First-principles data

At the HSE level, a pair made of scandium substituting for hafnium and the hydrogen interstitial in o-HfO2 (space group Pca2_1, No. 29) shows a metastable (0/-) thermodynamic transition level above the valence band edge of 5.67 eV, a metastable (0/-) thermodynamic transition level below the conduction band edge of 0.42 eV, a metastable (-/2-) thermodynamic transition level above the valence band edge of 2.91 eV and a metastable (-/2-) thermodynamic transition level below the conduction band edge of 3.18 eV.